Computed values

At the PW91 level, GeSi₂Sn(112̄0) surface [P3m1, trigonal] (8.2 Å film, hydrogen-capped) shows an electron affinity of 3.37 eV.

At the DFT (r2SCAN) level, the (100) surface of ZrTiSn2 [Pmn21] (4.2 Å film) shows a work function Φ of 4.42 eV.

At the rev-vdW-DF2 level, Hf substituting for Sc in Sc4Ir7Si6 [Im-3m] (1 in 8) (remark: doubtful: it includes the strain energy of another functional's geometry) shows a substitutional energy of 0.08 eV.

At the revPBE level, rock-salt InN(001) surface [Fm3̄m, cubic] (13.9 Å film) (remark: doubtful: it includes the strain energy of another functional's geometry) shows a γ_surf of 0.53 J/m².

At the r²SCAN+D3(BJ) level, In₃SSe₂ [Cm, monoclinic] shows a directionally averaged hole effective mass (harmonic mean) of 0.274 m₀.

According to HSE06@PBE, the point defect Ga_{Al} (site 1 of 5) in Al₅InP₆ [P1, triclinic] (1 in 10) has a theoretical largest energy gap near the Fermi level of 2.385 eV and a theoretical energy gap between occupied and unoccupied states of 2.385 eV.

According to rev-vdW-DF2, Ge₄SSeTe₂ [Pm, monoclinic] has a lattice parameter a of 4.458 Å, a lattice constant b of 4.012 Å, a length of lattice vector c of 11.39 Å, a ρ of 5.353 g cm⁻³, an average distance from each atom to its closest neighbor of 2.582 Å and a lattice angle β of the conventional cell of 90.65 degrees.

According to DFT (LDA), the point defect Sn_{Al} in AlGa₂O₆Sc [R3, rhombohedral] (1 in 4) has a theoretical largest energy gap near the Fermi level of 3.178 eV and a theoretical energy gap between occupied and unoccupied states of 0.000 eV.

At the RPBE level, Ga₂Te₃(112̄0) surface [R3̄m, rhombohedral] (6.1 Å film) shows an electronic density of states near the Fermi level (within about 0.2 eV) of 0.426 states/eV per atom.

At the DFT-PBEsol level, Ag₁₆Cd₂Na₉ [C2/m, monoclinic] (middle pair) shows a closest separation of the Cd atom pair of 4.036 Å.

At the DFT-PBEsol level, the point defect O_{F} (next to 1 Co) in CoF₄Na [Cmmm, orthorhombic] (6.25% O) shows a net spin magnetic moment per cell of 15 μ_B and a maximum local spin moment of 2.740 μ_B.

At the AM05 level, B₂BrLaO₄ [P1̄, triclinic] shows an atomic volume of 14.0 A^3/atom.